Compound, Space group, Method, Electronic DOS at the Fermi energy [per eV per atom]
SrAgAu2Al2, P-3m1, DFT-r2SCAN, 0.26
Y3Pd20Ge6, Fm-3m, DFT-r2SCAN, 0.38
Li3Nb4VO12, P1, r2SCAN+U, 0.21
Rh3Zn5, I4/mmm, DFT-r2SCAN, 0.24
SrCa2Pd6PtB2, R-3m, DFT-r2SCAN, 0.21
Eu3InP3, Pnma, r2SCAN+rVV10, 0.23
Ca2CuSb2, Cmc2_1, r2SCAN+rVV10, 0.51
La3Pd2Ga9, Immm, DFT-r2SCAN, 0.28
Cs3TlU2Te6, C2/m, r2SCAN+rVV10, 0.19
CuGa5, Cmmm, DFT-r2SCAN, 0.36
Mg2Rh5B3, P4/mbm, DFT-r2SCAN, 0.26
NbCoB3, Cmcm, DFT-r2SCAN, 0.26
Mn4AuGeC2, P-6m2, DFT-r2SCAN, 0.44
ZrGa, Cmcm, DFT-r2SCAN, 0.54
Sc3MgIr2, P4/mmm, DFT-r2SCAN, 0.37
MgZrSn, Pnma, DFT-r2SCAN, 0.38